Task: estimate the PET-MAD-S 1.6 (machine-learned potential) result for AlGa7Sb8 (#25).
Answer: shear modulus (Hill average) 28.05 GPa and Young's modulus (Hill average) 70.67 GPa

Task: estimate the PET-MAD-S 1.6 (machine-learned potential) result for In2CuAg5 (#25).
Answer: shear modulus (Hill average) 27.06 GPa and Young's modulus (Hill average) 73.16 GPa

Task: estimate the PET-OMat-S (machine-learned potential) result for ZrTa2N3 (#187).
Answer: shear modulus (Hill average) 127.8 GPa, Young's modulus (Hill average) 331.9 GPa, elastic constant C11 392.3 GPa, elastic constant C12 155.4 GPa, elastic constant C13 227.6 GPa and elastic constant C33 534.8 GPa

Q: What does SevenNet-l3i5 (machine-learned potential) give for Cr2PI (#31) (remark: doubtful)?
A: The shear modulus (Hill average) is 42.38 GPa, the Young's modulus (Hill average) is 113.4 GPa, the Poisson's ratio (Hill average) is 0.338, the longitudinal speed of sound in a polycrystal is 5.480 km/s, the transverse speed of sound in a polycrystal is 2.711 km/s and the elastic Debye temperature is 340.4 K.

Q: What does SevenNet-0 (machine-learned potential) give for cadmium manganite (#88) (remark: not the ground state)?
A: The shear modulus (Hill average) is 33.56 GPa, the Young's modulus (Hill average) is 92.83 GPa, the elastic constant C11 is 181.5 GPa, the elastic constant C12 is 91.24 GPa, the elastic constant C13 is 122.2 GPa and the elastic constant C33 is 155.6 GPa.

Task: estimate the PBEsol+D3 result for MgCdSe2 (R3m).
Answer: shear modulus (Hill average) 13.56 GPa, Young's modulus (Hill average) 37.50 GPa, elastic constant C11 77.52 GPa, elastic constant C12 45.18 GPa and elastic constant C13 39.47 GPa

Q: What does MACE-MPA-0 (machine-learned potential) give for Ru2NbTi (#123)?
A: The shear modulus (Hill average) is 47.97 GPa, the Young's modulus (Hill average) is 133.5 GPa, the elastic constant C11 is 274.8 GPa, the elastic constant C12 is 152.3 GPa, the elastic constant C13 is 188.2 GPa and the elastic constant C33 is 240.4 GPa.

Task: estimate the PET-OMat-S (machine-learned potential) result for CuHfTiSb3 (Pmm2).
Answer: shear modulus (Hill average) 44.16 GPa, Young's modulus (Hill average) 114.0 GPa, Poisson's ratio (Hill average) 0.291, longitudinal speed of sound in a polycrystal 4.152 km/s, transverse speed of sound in a polycrystal 2.254 km/s and elastic Debye temperature 272.0 K

Q: What does PET-OMat-S (machine-learned potential) give for Ni3Co3Mn2 (#115)?
A: The shear modulus (Hill average) is 82.58 GPa, the Young's modulus (Hill average) is 204.7 GPa, the elastic constant C11 is 179.9 GPa, the elastic constant C12 is 84.22 GPa, the elastic constant C13 is 114.2 GPa and the elastic constant C33 is 208.2 GPa.

Q: What does rigid-ion Morse (force field) give for Ba2CaTi3O9 (Cmmm)?
A: The shear modulus (Hill average) is 88.71 GPa, the Young's modulus (Hill average) is 226.0 GPa, the Poisson's ratio (Hill average) is 0.274, the longitudinal speed of sound in a polycrystal is 7.262 km/s, the transverse speed of sound in a polycrystal is 4.054 km/s and the elastic Debye temperature is 581.3 K.

Task: estimate the SevenNet-0+D3(BJ) (machine-learned potential) result for InGaCu2O4 (#164).
Answer: shear modulus (Hill average) 29.86 GPa, Young's modulus (Hill average) 83.65 GPa, elastic constant C11 166.2 GPa, elastic constant C12 90.89 GPa, elastic constant C13 113.5 GPa and elastic constant C33 404.2 GPa

Task: estimate the MACE-MPA-0 (machine-learned potential) result for Cu2ScGaO4 (P-3m1).
Answer: shear modulus (Hill average) 45.50 GPa, Young's modulus (Hill average) 122.3 GPa, elastic constant C11 184.9 GPa, elastic constant C12 76.52 GPa, elastic constant C13 89.40 GPa and elastic constant C33 347.1 GPa

Task: estimate the MACE-MPA-0 (machine-learned potential) result for AlGaBN3 (#20).
Answer: shear modulus (Hill average) 129.0 GPa, Young's modulus (Hill average) 320.2 GPa, Poisson's ratio (Hill average) 0.241, Vickers hardness (empirical estimate) 19.48 GPa, longitudinal speed of sound in a polycrystal 9.128 km/s and transverse speed of sound in a polycrystal 5.329 km/s

Task: estimate the PET-OMat-S (machine-learned potential) result for Ni2GeSi (#8).
Answer: shear modulus (Hill average) 55.45 GPa and Young's modulus (Hill average) 147.8 GPa

Q: What does PET-OMat-S (machine-learned potential) give for RuPt3GeSi3 (Pm)?
A: The shear modulus (Hill average) is 71.07 GPa, the Young's modulus (Hill average) is 188.1 GPa, the Poisson's ratio (Hill average) is 0.323, the longitudinal speed of sound in a polycrystal is 4.876 km/s, the transverse speed of sound in a polycrystal is 2.491 km/s and the elastic Debye temperature is 334.8 K.

Q: What does SevenNet-l3i5 (machine-learned potential) give for Cr4GaSe8 (F-43m)?
A: The shear modulus (Hill average) is 22.58 GPa, the Young's modulus (Hill average) is 58.53 GPa, the elastic constant C11 is 73.99 GPa, the elastic constant C12 is 34.82 GPa, the elastic constant C44 is 24.82 GPa and the Poisson's ratio (Hill average) is 0.296.